DFT results

We ran r2SCAN on Ti2Fe3Pt4 (C2/m) and found that its magnetization is 0.78 T and its spin polarization P at the Fermi energy is -22 %.
We ran r2SCAN+rVV10 on Nb2CSb2 (R-3m) and found that its asymmetry parameter η of the Sb EFG tensor is 0.00, its Sb quadrupolar coupling constant C_Q (absolute value) is 485 MHz and its highest Sb NQR frequency is 146 MHz.
We ran r2SCAN on Mg3PtAu (Fmmm) and found that its ε′(633 nm) is -13 and its imaginary permittivity ε″ at 633 nm is 13.
When sodium magnesium cobalt hydride (NaMg2CoH8) (P-3m1, #164) is calculated with r2SCAN, the in-plane electron effective mass m*_ab is 0.59 mₑ and the m_e* along c is 1.3 mₑ.
When TaWMo (P3m1) is calculated with r2SCAN, the tantalum 5d density of states at the Fermi energy per eV per tantalum atom is 0.38, the tungsten 5d density of states at the Fermi energy per eV per tungsten atom is 0.31 and the molybdenum 4d density of states at the Fermi energy per eV per molybdenum atom is 0.32.
We ran r2SCAN on Sc5Pd4Zn (P4/mmm) and found that its unscreened Drude plasma frequency ħω_p is 5.49 eV, its minimum Drude plasma frequency over polarization directions is 4.81 eV, its energy of the lowest-lying plasmon is 11.26 eV, its plasmonic quality factor −ε_1/ε_2 at 633 nm is 0.76, its α_s (opaque sample) is 39 % and its visible light transmittance of a 10 nm film is 54 %.
We ran r2SCAN+rVV10 on C8H6MoO3 (P2_1/c, #14) and found that its average QTAIM charge of Mo is 1.42 e, its average QTAIM charge of H is 0.07 e, its average QTAIM charge of C is 0.23 e and its average QTAIM charge of O is -1.21 e.
When intermetallic La3Ni2Pt7 (R-3m, #166) is calculated with r2SCAN, the cell volume per atom is 18.5 A^3/atom.
When intermetallic MgCu5 (P-62m, #189) is calculated with r2SCAN, the closest Cu–Cu contact distance is 2.52 angstrom and the Mg–Cu nearest-neighbor distance is 2.62 angstrom.
We ran HSE06 on barium ruthenium iridium oxide (BaRuIrO6) (P312, #149) and found that its calculated smallest valence-to-conduction band separation at the same k-point is 1.87 eV.
We ran r2SCAN on Pd2Au (Immm) and found that its m(Pd) is 0.21 Bohr magnetons and its m(Au) is 0.04 Bohr magnetons.
When Ca2Cu4SnGe3 (P-4m2) is calculated with r2SCAN, the unscreened Drude plasma frequency ħω_p is 5.69 eV, the minimum Drude plasma frequency over polarization directions is 5.22 eV, the energy of the lowest-lying plasmon is 14.15 eV, the plasmonic quality factor −ε_1/ε_2 at 633 nm is 0.96, the α_s (opaque sample) is 36 % and the visible light transmittance of a 10 nm film is 51 %.